When Ti substituting for Sc in ScTaCo2Bi2 (Pmn21) (1 in 4) is calculated with HSE06 hybrid DFT, the theoretical largest gap near EF is 1.038 eV and the theoretical HOMO-LUMO gap is 0.000 eV.